Crystal	Space group	Theory	Result
LaY2Pt2	P4/mbm	DFT (r2SCAN)	electric field gradient (EFG) V_zz at lanthanum nuclei 9.25 ×10²¹ V/m²; EFG asymmetry parameter η at the La site 0.00; absolute value of eQV_zz/h at the lanthanum nucleus 46.1 MHz; highest NQR transition frequency for La 9.87 MHz; electric field gradient (EFG) V_zz at yttrium nuclei 8.52 ×10²¹ V/m²; EFG asymmetry parameter η at the Y site 0.40
MgTl2Po2	Ibam, No. 72	r²SCAN+rVV10	electric field gradient (EFG) V_zz at polonium nuclei -13.8 ×10²¹ V/m²; EFG asymmetry parameter η at the Po site 1
zirconium tin selenide (ZrSn2Se4)	Pbam, No. 55	r²SCAN+rVV10	electric field gradient (EFG) V_zz at zirconium nuclei -1.14 ×10²¹ V/m²; EFG asymmetry parameter η at the Zr site 0.53; absolute value of eQV_zz/h at the zirconium nucleus 4.84 MHz; highest NQR transition frequency for Zr 1.38 MHz; electric field gradient (EFG) V_zz at tin nuclei -8.51 ×10²¹ V/m²; EFG asymmetry parameter η at the Sn site 0.32
strontium manganese chloride (SrMnCl6)	C2/c, No. 15	r²SCAN+U+rVV10	electric field gradient (EFG) V_zz at strontium nuclei 3.05 ×10²¹ V/m²; EFG asymmetry parameter η at the Sr site 0.39; absolute value of eQV_zz/h at the strontium nucleus 22.5 MHz; highest NQR transition frequency for Sr 3.71 MHz; electric field gradient (EFG) V_zz at manganese nuclei -1.79 ×10²¹ V/m²; EFG asymmetry parameter η at the Mn site 0.06
MoTe3SeBr	P-1, No. 2	r²SCAN+rVV10	electric field gradient (EFG) V_zz at bromine nuclei 25.5 ×10²¹ V/m²; EFG asymmetry parameter η at the Br site 0.42; absolute value of eQV_zz/h at the bromine nucleus 190 MHz; highest NQR transition frequency for Br 97.9 MHz
Mg-Rh-Cu compound Mg5RhCu	Cmcm, No. 63	DFT (r2SCAN)	electric field gradient (EFG) V_zz at rhodium nuclei -3.50 ×10²¹ V/m²; EFG asymmetry parameter η at the Rh site 0.95; electric field gradient (EFG) V_zz at copper nuclei 2.21 ×10²¹ V/m²; EFG asymmetry parameter η at the Cu site 0.46; absolute value of eQV_zz/h at the copper nucleus 11.8 MHz; highest NQR transition frequency for Cu 6.08 MHz
tetragonal sodium tetrathioantimonate	P-421c, No. 114	DFT (r2SCAN)	electric field gradient (EFG) V_zz at antimony nuclei 0.70 ×10²¹ V/m²; EFG asymmetry parameter η at the Sb site 0.00; absolute value of eQV_zz/h at the antimony nucleus 9.21 MHz; highest NQR transition frequency for Sb 2.76 MHz; electric field gradient (EFG) V_zz at sulfur nuclei 19.3 ×10²¹ V/m²; EFG asymmetry parameter η at the S site 0.08
C5H8BrCuF2NO2	P21/m, No. 11	r²SCAN+rVV10	electric field gradient (EFG) V_zz at nitrogen nuclei -5.69 ×10²¹ V/m²; EFG asymmetry parameter η at the N site 0.12; absolute value of eQV_zz/h at the nitrogen nucleus 2.81 MHz; highest NQR transition frequency for N 2.19 MHz; electric field gradient (EFG) V_zz at copper nuclei 21.3 ×10²¹ V/m²; EFG asymmetry parameter η at the Cu site 0.51
zirconium zinc germanide (ZrZnGe2)	P4/nmm, No. 129	DFT (r2SCAN)	electric field gradient (EFG) V_zz at zirconium nuclei 1.30 ×10²¹ V/m²; EFG asymmetry parameter η at the Zr site 0.00; absolute value of eQV_zz/h at the zirconium nucleus 5.55 MHz; highest NQR transition frequency for Zr 1.67 MHz; electric field gradient (EFG) V_zz at zinc nuclei -0.26 ×10²¹ V/m²; EFG asymmetry parameter η at the Zn site 0.00
C14H12BrNO4	C2, No. 5	r²SCAN+rVV10	electric field gradient (EFG) V_zz at nitrogen nuclei 3.07 ×10²¹ V/m²; EFG asymmetry parameter η at the N site 0.35; absolute value of eQV_zz/h at the nitrogen nucleus 1.52 MHz; highest NQR transition frequency for N 1.27 MHz; electric field gradient (EFG) V_zz at bromine nuclei 72.1 ×10²¹ V/m²; EFG asymmetry parameter η at the Br site 0.07
LuBiV2O8	I-4m2	DFT (r2SCAN)	electric field gradient (EFG) V_zz at lutetium nuclei 6.99 ×10²¹ V/m²; EFG asymmetry parameter η at the Lu site 0.00; absolute value of eQV_zz/h at the lutetium nucleus 590 MHz; highest NQR transition frequency for Lu 126 MHz; electric field gradient (EFG) V_zz at bismuth nuclei 13.2 ×10²¹ V/m²; EFG asymmetry parameter η at the Bi site 0.00
Ba3B2S6	C2/m, No. 12	r²SCAN+rVV10	electric field gradient (EFG) V_zz at boron nuclei 2.34 ×10²¹ V/m²; EFG asymmetry parameter η at the B site 0.27; absolute value of eQV_zz/h at the boron nucleus 2.29 MHz; highest NQR transition frequency for B 1.16 MHz
Ni2SbTe	P-3m1, No. 164	r²SCAN+rVV10	electric field gradient (EFG) V_zz at antimony nuclei 12.8 ×10²¹ V/m²; EFG asymmetry parameter η at the Sb site 0.00; absolute value of eQV_zz/h at the antimony nucleus 168 MHz; highest NQR transition frequency for Sb 50.4 MHz; electric field gradient (EFG) V_zz at tellurium nuclei -12.8 ×10²¹ V/m²; EFG asymmetry parameter η at the Te site 0.00
barium yttrium palladium oxide (BaY2PdO5)	P4/mbm, No. 127	DFT (r2SCAN)	electric field gradient (EFG) V_zz at barium nuclei -8.32 ×10²¹ V/m²; EFG asymmetry parameter η at the Ba site 0.00; absolute value of eQV_zz/h at the barium nucleus 47.5 MHz; highest NQR transition frequency for Ba 23.7 MHz; electric field gradient (EFG) V_zz at yttrium nuclei 5.16 ×10²¹ V/m²; EFG asymmetry parameter η at the Y site 0.02
Mg-Zr-Sn compound MgZr5Sn3	P63/mcm, No. 193	DFT (r2SCAN)	electric field gradient (EFG) V_zz at magnesium nuclei -1.54 ×10²¹ V/m²; EFG asymmetry parameter η at the Mg site 0.00; absolute value of eQV_zz/h at the magnesium nucleus 7.43 MHz; highest NQR transition frequency for Mg 2.23 MHz; electric field gradient (EFG) V_zz at tin nuclei -6.72 ×10²¹ V/m²; EFG asymmetry parameter η at the Sn site 0.57
Bi2CuSbO6	P21/c, No. 14	DFT (r2SCAN)	electric field gradient (EFG) V_zz at bismuth nuclei 6.76 ×10²¹ V/m²; EFG asymmetry parameter η at the Bi site 0.69; absolute value of eQV_zz/h at the bismuth nucleus 68.9 MHz; highest NQR transition frequency for Bi 11.0 MHz; electric field gradient (EFG) V_zz at copper nuclei -8.41 ×10²¹ V/m²; EFG asymmetry parameter η at the Cu site 0.96